MnTe2 [Cmce], +1.6% biaxial strain in the (001) plane, other dimensions held
functional: r²SCAN+rVV10
density of electronic states g(E) within roughly 0.2 eV on either side of the Fermi level: 0.428 states/eV per atom
spin polarisation in the vicinity of the Fermi level: 65.90 %
largest on-site spin moment: 3.713 Bohr magnetons
strain energy: 3.840 meV per atom
direction-averaged in-plane stress σip (positive for tension): 1.450 GPa
measured: unstrained MnTe2 (pyrite, Pa-3): ordered moment = 5 μB (for Mn)

WMoSSe3 [No. 6], +0.8% uniaxial strain parallel to [010]
functional: r²SCAN+D3(BJ)
lattice parameter a: 5.647 Å
unit-cell edge length b: 3.294 Å
c-axis length: 12.88 Å
crystal density: 7.605 g/cm3
avg. NN distance rNN: 2.465 Å
d_min(Mo–first shell): 2.408 Å

Pb2Sc2S3Po2 [P-3m1]
functional: rVV10
stiffness matrix element C44: 7.22 GPa
νH: 0.375

Ga4NP2As [P3m1], P3m1 order with 30% unlike pairs
functional: r²SCAN
crystal density: 4.805 g/cm3
avg. NN distance rNN: 2.224 Å
lattice parameter a: 3.735 Å
c-axis length: 24.59 Å

CrCo3S4 [No. 215], (001) biaxial strain, ε = +1%
functional: optB88-vdW
remark: doubtful: the average over energy may be far from the value at the Fermi level itself, and can even change the other way
density of electronic states g(E) within roughly 0.2 eV on either side of the Fermi level: 0.958 states/eV per atom

BaSiP2O8 [No. 12], (001) in-plane biaxial strain of -2.4%, no out-of-plane cell relaxation
functional: r²SCAN
conduction-band effective mass: 0.55 m_0

CoPtPd2Si5 [P3m1], -1.5% uniaxial strain along [0001]
functional: GGA-PBEsol
density of electronic states g(E) within roughly 0.2 eV on either side of the Fermi level: 0.411 states/eV per atom
strain energy: 1.025 meV per atom
uniaxial stress (tension positive): -1.415 GPa

TiTaFePt [No. 216]
functional: EAM (force field)
remark: without LO-TO splitting
top zone-centre optical mode: 237 cm-1

FePt2Co6 [C2/m]
functional: GGA-PBEsol
enthalpy of formation: 0.0 eV per atom

MnIrPt6 [No. 139]
functional: SevenNet-l3i5 (machine-learned potential)
enthalpy of formation: -0.2 eV per atom

CuZrP2 [P4/nmm]
functional: HSE
remark: doubtful: it includes the strain energy of another functional's geometry
enthalpy of formation: -0.9 eV per atom

MgLuCu2 [No. 38]
functional: r²SCAN-L
density of electronic states g(E) within roughly 0.2 eV on either side of the Fermi level: 0.578 states/eV per atom
average electron speed at the Fermi level: 4.972 10⁵ m/s

K2Pt4SeS5 [No. 8]
functional: PET-OMat-S (machine-learned potential)
enthalpy of formation: -0.7 eV per atom

Zr6NiSe2 [No. 189]
functional: GGA-PBEsol
calculated energy gap: 0.0 eV

Li2SiSO6 [R3]
functional: PBE0+SOC
compression modulus: 120 GPa

Co3NiS6 [No. 148]
functional: PBEsol+DMFT
maximum long-time d-shell magnetic moment in the paramagnetic phase: 0.221 Bohr magnetons
maximum instantaneous local moment of a d shell: 1.346 Bohr magnetons
mass enhancement m*/m: 1.294

Fe3Co2Ga3 [No. 160], 3 GPa
functional: PET-OMat-S (machine-learned potential)
atomic volume: 12 Å^3/atom

La2Pt4InSi3 [No. 115], (001) biaxial strain, ε = -1%
functional: r²SCAN
strain energy: 1.915 meV per atom
direction-averaged in-plane stress σip (positive for tension): -1.616 GPa

Ti2Mn2Ir2GaSi [No. 21], 120° spin spiral
functional: BLYP
net magnetic moment μ: 0.0 Bohr magnetons per atom

Pt4NiGa [Cmmm], spins ferromagnetic
functional: r²SCAN
density of electronic states g(E) within roughly 0.4 eV on either side of the Fermi level: 0.616 states/eV per atom
spin polarisation in the vicinity of the Fermi level: -25.77 %
largest on-site spin moment: 0.859 Bohr magnetons

NbVI6 [No. 162], -0.75% uniaxial strain parallel to [11-20]
functional: PBEsol+DMFT
calculated energy gap: 0.0 eV

BaTaAs2 [No. 194]
functional: r²SCAN
density of electronic states g(E) within roughly 0.2 eV on either side of the Fermi level: 0.543 states/eV per atom

scheelite-type NaO4I [No. 88], (001) biaxial strain, ε = -1%
functional: HSE06@PBE
calculated energy gap: 3.9 eV

RhGa2Al6 [No. 189]
functional: r²SCAN
atomic volume: 16 Å^3/atom

NbMo7 [No. 123]
functional: MACE-MPA-0 (machine-learned potential)
lowest optical phonon frequency at Γ (imaginary shown as negative): 143.3 cm-1

Cs2PdIClBr2 [No. 6]
functional: HSE
average Pd-site bond length (4 nearest neighbors): 2.465 Å

La4Au3Ge [No. 25]
functional: WC
density of electronic states g(E) within roughly 0.2 eV on either side of the Fermi level: 0.892 states/eV per atom

CaRu2S5O [No. 8], -2% uniaxial strain parallel to [100]
functional: GGA-PBEsol
atomic volume: 16 Å^3/atom

GeSi5 [No. 42], lattice parameters set to SnSi5 values
functional: r²SCAN
avg. NN distance rNN: 2.421 Å
average Ge-site bond length (4 nearest neighbors): 2.474 Å

bismuth(III) telluride [No. 42]
functional: r²SCAN+D3(BJ)
lattice parameter a: 4.393 Å
unit-cell edge length b: 21.71 Å
c-axis length: 7.522 Å
crystal density: 7.415 g/cm3
avg. NN distance rNN: 3.094 Å
measured: Bi2Te3 (tellurobismuthite, Bi2Te2S type, R-3m): density = 7.862 g/cm³ (298 K, X-ray diffraction)

Hf4TiMo [No. 38]
functional: PET-OMat-S (machine-learned potential)
atomic volume: 20 Å^3/atom

CdPb4S3Se2 [No. 139]
functional: r²SCAN
atomic volume: 27 Å^3/atom